ordered Ga0.5Al0.5N (P4/mmm) ((100)-plane biaxial strain: +2%) was studied in rMS-RPBEl, where its E_strained − E_unstrained equals 10.22 meV/atom and its ⟨σ∥⟩ (tension positive) equals 11.11 GPa. Ta4Mo (R-3m) was studied in PBEsol+DMFT, where its maximum long-time d-shell magnetic moment in the paramagnetic phase equals 0.038 μB, its maximum equal-time d-shell moment equals 1.718 μB and its mass enhancement m*/m equals 1.015.